Simulation summary

Within HSE06 ΔSCF on r²SCAN+rVV10 geometries, a surface Ti atom (bonded to 5 O, and to F of the adsorbate; 1.2 Å below the adsorbate-free surface's top heavy atom; one of 2 alike) beside reacted MoF6 (split into F4MoO (with O from the slab, on O and Ti) and 2 × F (on Ti)) on clean rutile TiO2(110) surface (at a coverage of 0.87/nm²) (remark: its lab check passed, but had no case like this; its calibration, in a metal, may not carry over; other products may be lower; less sure for a transition metal in a compound) is found to have a Ti 2p3/2 core-level binding energy (CLBE, from the surface's pre-adsorption vacuum level, aligned to one measured peak) of 464.00 eV. B on C's site next to P on Si's site in 3C-SiC in F-43m (3C polytype, charge +1, spin 1/2, about Cs symmetry, nucleus: C with 4 Si at 1.87 to 1.89 Å, 3.15 Å from the atom with the most spin, mean of 2 alike) was studied in DFT-HSE06 (remark: probably depends on the cell's size), where its ¹³C hyperfine tensor eigenvalue with the smallest absolute value equals -0.50 MHz, its ¹³C hyperfine principal value A2 (intermediate in magnitude) equals -0.87 MHz, its A(¹³C) principal value (largest in magnitude) equals 7.26 MHz and its core-polarization contribution to the ¹³C isotropic hyperfine coupling constant equals -2.76 MHz. Within HSE06 ΔSCF on r²SCAN geometries, an In atom (with a share of the trapped electrons; neighbours O at 2.10, 2.13, 2.15 and 2.26 Å; nearest metal In at 2.67 Å; 4.56 Å from the defect) at interstitial H (charge -1; as a hydroxyl; nearest metals In at 2.6 Å, Zn at 2.6 Å, In at 2.6 Å, In at 2.9 Å and Zn at 2.9 Å) in indium zinc oxide (amorphous, 1 In per 1 Zn) (remark: not checked against measurements; a learned potential made the glass; metals trap two of the electrons, and in HSE06 such forms are almost never as stable as charge +1; includes a lasting rearrangement of the glass; without the cell's charged background, about 0.2 eV higher per unit of positive charge) is found to have a ΔEB(In 3d) with respect to the pristine-film In average of -0.39 eV. An O atom (neighbours Zn at 2.03 Å (which has 5 O), In at 2.09 Å (3 O), In at 2.11 Å (5 O), Zn at 2.14 Å (4 O); 2.93 Å from the defect) at an O vacancy (charge 0; the missing O was bonded to 3 In and 1 Zn; nearest metals In at 1.2 Å, Zn at 2.1 Å, In at 2.3 Å, In at 3.1 Å and In at 3.2 Å) in indium zinc oxide (amorphous, 1 In per 2 Zn) (1 eV line broadening, absolute energy scale set by the measured peak of ZnO) was studied in LAK with a full core hole on r²SCAN geometries (remark: not checked against measurements; a learned potential made the glass; the structure isn't a minimum in HSE06), where its O K-edge absorption cross section at the 1st of 2 peaks equals 1.06 Mb and its O K-edge absorption cross section at the 2nd of 2 peaks equals 0.43 Mb. The reaction Ge (adatom) + Ga (top layer) → Ge (top layer) + Ga (adatom) (an adatom's exchange into the top layer) on clean GaN (11-20) facet (1.14 nm² surface cell) was studied in rev-vdW-DF2//r²SCAN+rVV10 (remark: not checked against measurements), where its ΔE‡ (largest minimum-to-saddle-point energy rise) equals 1.11 eV and its reverse reaction barrier, largest minimum-to-saddle-point rise equals 1.64 eV. gaseous GeMeBr (name: bromo(methyl)germanium) was studied in binary-encounter-Bethe (BEB) theory on G0W0 levels//ωB97X-D3(BJ) (remark: not checked against measurements), where its k_ion (Maxwellian electrons, kBT = 2 eV) equals 5.3e-16 m³/s, its k_ion (Maxwellian electrons, kBT = 3 eV) equals 3.8e-15 m³/s, its k_ion (Maxwellian electrons, kBT = 5 eV) equals 2.2e-14 m³/s and its k_ion (Maxwellian electrons, kBT = 10 eV) equals 9.9e-14 m³/s. Within PBEsol ΔSCF on r²SCAN+rVV10 geometries, a Cl atom (bonded to Mo) of intact adsorbed MoO2Cl2 on adsorbate-free Cu(100) (at a coverage of 0.99/nm²) (remark: not checked against measurements; at best metastable, as a reacted form is lower; a charge-transfer final state, so the main line may lie higher) is found to have a ΔBE(Cl 2p3/2) vs. Cl bonded to Mo in MoO2Cl2(g) (adsorbate-free surface work function Φ added) of -3.39 eV. a Si dangling bond (backed by two Si and one O) with added Br near the interface of SiO2 on Si0.75Ge0.25(001) strained to Si (located in Si0.75Ge0.25, interface 2 at a distance of 0.8 Å) was studied in HISS (remark: one site in one model; shallow levels aren't counted; a lower structure may be missing), where its charge state with the lowest formation energy at every Fermi level in the Si0.75Ge0.25 gap equals 0.00 e.